{"formula": "InMe3 adsorbed on Ge(100)-(2×1), with one SH and one H on each dimer, and every SH on the same side of the row", "case": "molecular adsorption, coverage 0.78 nm⁻²", "xc": "r2SCAN+rVV10", "remark": "at best metastable, as a reacted form is lower in r2SCAN+rVV10", "Q_Bader(adsorbate), net [e]": -0.07, "VL shift upon adsorption [eV]": 0.22}
{"formula": "CCHCHCHC on Al/Ru-terminated RuAl(110)", "xc": "rev-vdW-DF2", "adsorbate net charge from Bader charge analysis [e]": -1.35, "ΔΦ upon adsorption (1 adsorbate per 1.01 nm²) [eV]": -0.39, "harmonic ν_max of the adsorbate [cm-1]": 3068}
{"formula": "SiH2CH3 adsorbed on Ru/Si-terminated CsCl-type RuSi(110) precovered with 13.4 O per nm²", "case": "slab area 0.97 × 10⁻¹⁴ cm² per cell", "xc": "rev-vdW-DF2", "remark": "the surface itself rearranges; the layer rearranges into a lower form than its reference; the layer has a lower arrangement that the search missed; may include a further rebuilding of the surface", "adsorbate net charge from Bader charge analysis [e]": 0.27, "ΔWF on adsorption [eV]": -0.08, "harmonic ν_max of the adsorbate [cm-1]": 3056}
{"formula": "RuCp2 adsorbed on zinc-blende ZnS(110), with one H2S for each top Zn, a third of them split into SH and H", "case": "molecular adsorption, coverage 0.82 nm⁻²", "xc": "r2SCAN+rVV10", "remark": "the surface is metastable, as it has a lower form", "Q_Bader(adsorbate), net [e]": 0.03, "VL shift upon adsorption [eV]": -0.44}
{"formula": "SiH2(NHtBu)2 adsorbed on chlorinated rutile TiO2(110), with 2.6 terminal Cl and 2.6 bridging Cl per nm²", "case": "molecular adsorption, coverage 0.44 nm⁻²", "xc": "r2SCAN+rVV10", "remark": "at best metastable, as a reacted form is lower in r2SCAN+rVV10; a bond of the surface opens", "Q_Bader(adsorbate), net [e]": 0.16, "VL shift upon adsorption [eV]": -0.47}
{"formula": "WF6 on α-cristobalite SiO2 (101) with 4.9 Cl per square nanometre", "case": "molecular adsorption, coverage 0.61 nm⁻²", "xc": "r2SCAN+rVV10", "Q_Bader(adsorbate), net [e]": -0.03, "VL shift upon adsorption [eV]": 0.00}
{"formula": "Al(CH2CHCH2)(C2H5) adsorbed on Al-terminated NiAl(100)", "xc": "rev-vdW-DF2", "remark": "some starts fell apart, so it may be short-lived", "adsorbate net charge from Bader charge analysis [e]": -1.73, "ΔΦ upon adsorption (1 adsorbate per 1.0 nm²) [eV]": -0.04, "harmonic ν_max of the adsorbate [cm-1]": 2976}
{"formula": "MoO2Cl adsorbed on O-precovered (8.9 nm⁻²) Si-terminated Mo3Si(110)", "case": "slab area 1.35 × 10⁻¹⁴ cm² per cell", "xc": "rev-vdW-DF2", "remark": "the surface itself rearranges; the layer rearranges into a higher form than its reference, and a lower one may exist; the layer has a lower arrangement that the search missed", "adsorbate net charge from Bader charge analysis [e]": -1.78, "ΔWF on adsorption [eV]": 0.33, "harmonic ν_max of the adsorbate [cm-1]": 662}